Simulation summary

hexagonal close-packed Al
functional: WC
density of states within about 0.2 eV of the Fermi level: 0.409 states/eV per atom
mean Fermi velocity: 15.13 10⁵ m/s

MnLaSi (P4/nmm, #129)
functional: DFT (PBEsol)
energy of formation: -0.5 eV per atom

MoW₂S₆ (Cm, #8), 2D form, layer number N = 1
functional: PBE+D3(BJ)
electron affinity: 3.9 eV

W₂S₃Se, 2D form
functional: GFN1-xTB (tight binding)
calculated widest gap near the Fermi level: 2.141 eV
calculated gap between filled and empty levels: 2.141 eV

(100) Mn₂CaGe₂ surface (I4/mmm, #139), 3.9 Å slab
functional: DFT (PBE)
remark: doubtful: it includes the strain energy of another functional's geometry
surface energy: 1.4 J/m²

Al₃GaB₂N₆ (Cm, #8), neutral Al self-interstitial (Alᵢ), 36 atoms/cell
functional: r2SCAN meta-GGA
net spin moment of the cell: 1 μB
largest spin moment on one atom: 0.210 μB

Cd₃Ca (Pm-3m, #221)
functional: r2SCAN meta-GGA
density of states within about 0.2 eV of the Fermi level: 0.533 states/eV per atom

Al₄GaScIn₂O₁₂ (P1, #1)
functional: SevenNet-0 (machine-learned potential)
energy of formation: -2.5 eV per atom

(11-20) PdTeSe surface (P3m1, #156), 3.9 Å slab
functional: DFT (PBE)
ionization potential: 4.5 eV

(010) NbHf₅C₆ surface (C2/m, #12), 4.9 Å slab
functional: r2SCAN meta-GGA
density of states within about 0.2 eV of the Fermi level: 0.427 states/eV per atom

Ti₃HfN₄ (R-3m, #166), Zr replacing Hf (Zr_Hf), 1-in-4 replacement
functional: DFT (PBEsol)
density of states within about 0.4 eV of the Fermi level: 0.380 states/eV per atom

Se₂S₇ (P1, #1), As replacing Se (As_Se) (site 2 of 2), 25% As-doped
functional: rSCAN
net spin moment of the cell: 1 μB
largest spin moment on one atom: 0.268 μB

HfTiGe2 (Pmma), Zr substituting for Hf, 12.5% Zr
functional: DFT (PBEsol)
lattice constant a: 7.559 Å
lattice constant b: 3.797 Å
lattice constant c: 4.718 Å
mean distance from the doped site to its 12 nearest neighbours: 2.917 Å
change in volume per atom: 0.114 %

Hg₄RbAs₃ (P4/mmm, #123)
functional: DFT (PBE)
lattice constant a: 5.257 Å
lattice constant c: 7.999 Å
density: 8.355 g/cm³
mean distance to the nearest neighbour: 2.909 Å
mean distance from Hg to its 5 nearest neighbours: 2.977 Å

(111) NiSi₂ surface (Fm-3m, #225), 12.4 Å slab
functional: DFT (PBEsol)
work function: 4.6 eV
experimental value: NiSi2 (Fm-3m): work function 5.03 eV

(10-10) wurtzite MgTe surface, 11.9 Å slab
functional: PBE+D3(BJ)
electron affinity: 3.2 eV